{"compound": "monoclinic As2 Ga3 In1 P1 Sb1", "space_group": "No. 6", "system": "(1+1) SL", "method": "DFT (PBEsol)", "mean atomic volume [Å3/atom]": 25}
{"compound": "hexagonal delafossite CuScO2", "method": "DFT (PBEsol)", "formation energy [eV atom⁻¹]": -2.4}